When Mn on La's site in hexagonal La2O3 (P-3m1) (charge 0, spin 2, about C1 symmetry, nucleus: La with 7 O at 2.36 to 2.75 Å, 4.03 Å from the atom with the most spin, mean of 2 alike) is calculated with DD-PBE0 on HSE06 geometries (remark: hardly checked against measurements for such a metal; the isotropic part lacks core polarization), the isotropic ¹³⁹La hyperfine coupling a is 2.61 MHz and the axial ¹³⁹La hyperfine coupling b (A∥ = a + 2b) is 0.44 MHz.